Simulation summary

4H-carborundum (P63mc), (C_Si–C_Si) defect complex, 4H polytype, charge +1, spin 1/2, on the quasi-cubic site of Si and the quasi-cubic site of Si, about C1 symmetry, nucleus: C with 4 C at 1.56 to 1.67 Å, part of the defect, 1.56 Å from the atom with the most spin by HSE06 → A_iso(¹³C) -24.6 MHz, dipolar part of the ¹³C hyperfine interaction, (A∥ − A_iso)/2 0.63 MHz, Voronoi spin population of the atom -0.009 electrons, PAW-sphere s spin population of the atom -0.004 electrons, integrated p spin density inside the atomic PAW sphere -0.015 electrons
diamond (carbon), In_C, charge +1, spin 1, about C3v symmetry, nucleus: C with 4 C at 1.52 to 1.54 Å, 3.67 Å from the atom with the most spin, mean of 6 alike by DD-PBE0 on HSE06 geometries → A_iso(¹³C) 2.61 MHz, dipolar part of the ¹³C hyperfine interaction, (A∥ − A_iso)/2 0.98 MHz, Voronoi spin population of the atom 0.012 electrons